formula; symmetry; case; theory; remark; result
monoclinic Pb4SSe2Te; C2/m, monoclinic; -; HISS; doubtful; effective mass of electrons 0.15 m0
triclinic Al2As4Ga3InP2; P1, triclinic; -; GFN1-xTB (tight binding); -; "G_VRH 27.69 GPa; Hill Young's modulus E_H 72.49 GPa; maximum phonon frequency at Γ (simulation cell) 408.7 1/cm; polycrystalline Poisson's ratio ν (Hill average) 0.309; empirical Vickers hardness estimate 4.181 GPa; polycrystalline P-wave velocity 4.741 km/s"
CuGaAl; I4mm; -; DFT (PBEsol); -; cell volume per atom 14.4 Å³/atom
rhombohedral In5P3Sb2; R3m, rhombohedral; -; DFT (r2SCAN); -; "lowest Γ-point phonon frequency excluding acoustic modes (imaginary reported as negative) 27.92 1/cm; average lattice thermal conductivity at 300 K 11.87 W m-1 K-1; in-plane (⊥ c) lattice thermal conductivity at 300 K 13.39 W m-1 K-1; mean phonon thermal conductivity κ_ph at 300 K, excluding phonon-isotope scattering 11.92 W m-1 K-1"
Ca2BeSbBi; Cmc21; -; DFT (r2SCAN); -; ΔE_f -0.75 eV atom⁻¹
cubic AsCoZr; F-43m, cubic; -; PET-OMat-S (machine-learned potential); -; "G_VRH 82.93 GPa; Hill Young's modulus E_H 206.2 GPa; C11 254.6 GPa; C12 73.49 GPa; C44 78.22 GPa; polycrystalline Poisson's ratio ν (Hill average) 0.243"
trigonal Mo3Se2Te6Ti; P3m1, trigonal; under uniaxial strain of +1% in the [1-100] direction; rVV10; -; "density of states within about 0.4 eV of the Fermi energy 0.327 states/eV per atom; elastic strain energy 0.751 meV atom⁻¹; σ (uniaxial, tension positive) 0.957 GPa"
triclinic CsS3Si; P-1, triclinic; -; DFT (PBEsol); without LO-TO splitting; highest phonon wavenumber at q = 0 (without LO–TO splitting) 549 1/cm
tetragonal CaO4Ru; I4_1/a, tetragonal; -0.5% (001) biaxial strain; DFT (r2SCAN); -; computed band gap 0.74 eV
monoclinic AlGa2LaSb4; C2/m, monoclinic; -; DFT (r2SCAN); without LO-TO splitting; highest phonon wavenumber at q = 0 (without LO–TO splitting) 244 1/cm
tetragonal AgLaSi; I4_1md, tetragonal; +2.4% (001) biaxial strain; PET-MAD-S 1.6 (machine-learned potential); -; "elastic strain energy 9.331 meV atom⁻¹; mean in-plane stress σ_∥ (positive = tensile) 2.548 GPa"
orthorhombic Ca2CuIn4Ni; Amm2, orthorhombic; -; DFT (r2SCAN); -; ΔE_f -0.42 eV atom⁻¹